First-principles data

crystal, symmetry, system, theory, E_form [eV atom⁻¹], measured
MgMo(OH)6, "P1, No. 1", -, r2SCAN+U+rVV10, -1.6, -
Ge2ClF7, Cm, -, r2SCAN+D4, -2.4, -
LiFeO2, "Pnma, No. 62", -, r2SCAN+U, -1.9, "LiFeO2 (cubic, Fm-3m): formation enthalpy -769 kJ/mol, or -1.993 eV/atom (298 K)"
Cs2AgTaS4, "Fddd, No. 70", -, HSEsol, -1.2, -
BiSn2Se2I3, "P3m1, No. 156", -, r2SCAN+rVV10, -0.5, -
Ni6Sn2Ge, P-62m, no spin, r²SCAN, -0.1, -
Sr2SnTe3, "I4/mmm, No. 139", -, r2SCAN+rVV10, -1.4, -
Li2HgO2, "I4/mmm, No. 139", -, r²SCAN, -1.4, -
ThPt5Sn, R-3m, -, GGA-PBEsol, -0.8, -
MoO(PO4), "Cc, No. 9", -, r2SCAN+U, -2.2, -
CsZn2PS, "I4mm, No. 107", -, r2SCAN+rVV10, -0.8, -
PdPtBr4, "P4_2/m, No. 84", -, r2SCAN+rVV10, -0.3, -
SbTe, P-3m1, -, r2SCAN+D4, -0.1, -
double perovskite Ba2CaTeO6, -, -, HSE, -2.4, -
MgMnO2(OH)2, "P2_1/c, No. 14", -, r2SCAN+rVV10, -2.0, -
BaAg2C3S2, "R-3m, No. 166", -, r2SCAN+rVV10, -0.6, -
BaZnTl, "P6_3/mmc, No. 194", -, r²SCAN, -0.4, -
CH3PCl3, P1, -, r2SCAN+D4, -0.5, -
Ti2Ni, "I4/mmm, No. 139", -, r²SCAN, -0.3, Ti2Ni (Fd-3m): formation enthalpy -20 kcal/mol (298 K)
Pm6O8(O2), "C2/m, No. 12", -, r²SCAN, -3.4, -
RbBaGdH6, "Cc, No. 9", -, r²SCAN, -0.5, -
NaCaScO3, "C2/m, No. 12", -, r²SCAN, -3.1, -
Li2ReI6, "R32, No. 155", -, r2SCAN+rVV10, -0.6, -
Cs2BeS2, "Ibam, No. 72", -, HSEsol, -1.3, -